{"formula": "ZnPt₄Hf₂Mg", "sg": "R3̄m", "xc": "HISS", "density of states within about 0.2 eV of the Fermi energy [states/eV per atom]": 0.379}
{"formula": "Al₃Au₄", "sg": "I4/mmm", "case": "(110) surface plane, 9.8 Å thick film", "xc": "SCAN+rVV10", "density of states within about 0.2 eV of the Fermi energy [states/eV per atom]": 0.299}
{"formula": "Cu₃Au₄", "sg": "I4/mmm", "xc": "WC", "density of states within about 0.2 eV of the Fermi energy [states/eV per atom]": 0.288}
{"formula": "Pt2GaSi", "sg": "P21/m", "xc": "DFT (r2SCAN)", "density of states within about 0.2 eV of the Fermi energy [states/eV per atom]": 0.216}
{"formula": "In₂AgNi", "sg": "Imm2", "case": "(010) surface plane, 4.3 Å thick film", "xc": "DFT-PBEsol", "remark": "doubtful: the cells may differ in a second way, such as a distortion that only some of them made, so their differences needn't come from the stated change", "density of states within about 0.2 eV of the Fermi energy [states/eV per atom]": 0.667}
{"formula": "SnPd₂Sc₂", "sg": "P4/mbm", "case": "(100) surface plane, 7.5 Å thick film", "xc": "DFT-PBEsol", "density of states within about 0.2 eV of the Fermi energy [states/eV per atom]": 0.616}
{"formula": "Zr₆CN₂", "sg": "P3̄1m", "case": "(101̄0) surface plane, 14.7 Å thick film", "xc": "DFT-PBEsol", "density of states within about 0.2 eV of the Fermi energy [states/eV per atom]": 0.956}
{"formula": "AlRu₃Sc₂", "sg": "Cmmm", "case": "(100) surface plane, 4.3 Å thick film", "xc": "DFT (r2SCAN)", "density of states within about 0.2 eV of the Fermi energy [states/eV per atom]": 1.258}
{"formula": "CrW₂TiN₂", "sg": "P4mm", "case": "(110) surface plane, 4.2 Å thick film", "xc": "DFT-PBEsol", "density of states within about 0.2 eV of the Fermi energy [states/eV per atom]": 0.773}
{"formula": "FeLaSi₂", "sg": "Cmcm", "case": "(001) surface plane, 6.0 Å thick film", "xc": "DFT (r2SCAN)", "density of states within about 0.2 eV of the Fermi energy [states/eV per atom]": 0.395, "spin polarization near E_F [%]": -30.84, "largest local magnetic moment (spin contribution) [μ_B]": 2.264}
{"formula": "Co₄MgGe₆", "sg": "I4̄2m", "case": "(001) surface plane, 4.3 Å thick film", "xc": "DFT (r2SCAN)", "density of states within about 0.2 eV of the Fermi energy [states/eV per atom]": 0.859}
{"formula": "Sc₄Ge₂O", "sg": "I4/mmm", "case": "(100) surface plane, 6.2 Å thick film", "xc": "DFT (LDA)", "density of states within about 0.2 eV of the Fermi energy [states/eV per atom]": 1.213}
{"formula": "RuW₄Ta₅", "sg": "P4/mmm", "xc": "DFT-PBEsol", "density of states within about 0.2 eV of the Fermi energy [states/eV per atom]": 0.495, "isotropic shear modulus μ (Hill approximation) [GPa]": 97.72, "E_VRH [GPa]": 261.3, "C11 [GPa]": 418.6, "C12 [GPa]": 198.6, "C13 [GPa]": 185.4}
{"formula": "Rh₄VMg₃", "sg": "P4/mmm", "xc": "DFT (r2SCAN)", "density of states within about 0.2 eV of the Fermi energy [states/eV per atom]": 0.566, "spin polarization near E_F [%]": 32.33, "largest local magnetic moment (spin contribution) [μ_B]": 0.554}
{"formula": "hexagonal PdTe", "case": "(112̄0) surface plane, 10.4 Å thick film", "xc": "DFT (r2SCAN)", "density of states within about 0.2 eV of the Fermi energy [states/eV per atom]": 0.561}
{"formula": "CuNb₂", "sg": "I4/mcm", "case": "(101) surface plane, 3.8 Å thick film", "xc": "hybrid DFT (HSE06)", "density of states within about 0.2 eV of the Fermi energy [states/eV per atom]": 0.626}
{"formula": "Zr3AlN", "sg": "Cmcm", "case": "(110) surface, 9.6 Å film", "xc": "DFT (r2SCAN)", "density of states within about 0.2 eV of the Fermi energy [states/eV per atom]": 0.799}
{"formula": "Mn2ZrGe2", "case": "(100) film, about 8 Å thick (on the ordered crystal's own axes), with Ni for the outermost Mn", "xc": "AM05", "density of states within about 0.2 eV of the Fermi energy [states/eV per atom]": 0.996, "spin polarization near E_F [%]": -0.82, "largest local magnetic moment (spin contribution) [μ_B]": 1.972}
{"formula": "Au₇Pd₅", "sg": "C2/m", "case": "(100) surface plane, 6.4 Å thick film", "xc": "DFT-PBEsol", "remark": "doubtful", "density of states within about 0.2 eV of the Fermi energy [states/eV per atom]": 0.730}
{"formula": "PdSc₃O", "sg": "I4/mcm", "xc": "HISS", "density of states within about 0.2 eV of the Fermi energy [states/eV per atom]": 0.508}
{"formula": "Ga₂ZnPd₂Y", "sg": "P3̄m1", "case": "(112̄0) surface plane, 8.5 Å thick film", "xc": "DFT-PBEsol", "remark": "doubtful", "density of states within about 0.2 eV of the Fermi energy [states/eV per atom]": 0.473}
{"formula": "Au2Ag", "sg": "I4/mmm", "case": "(001) surface, 18.4 Å film", "xc": "BEEF-vdW", "density of states within about 0.2 eV of the Fermi energy [states/eV per atom]": 0.286}
{"formula": "Ta3Nb2W5", "sg": "P2/m", "case": "(110) surface, 7.1 Å film", "xc": "DFT-PBEsol", "remark": "doubtful", "density of states within about 0.2 eV of the Fermi energy [states/eV per atom]": 0.959}
{"formula": "NiPSe₃", "sg": "C2/m", "xc": "rVV10", "remark": "not the ground state", "density of states within about 0.2 eV of the Fermi energy [states/eV per atom]": 0.491, "spin polarization near E_F [%]": 13.03, "largest local magnetic moment (spin contribution) [μ_B]": 1.059}